Within HSE06 hybrid DFT, cubic HoAuPb (space group F-43m, No. 216) is found to have a magnetic moment of 1.14 μB per atom.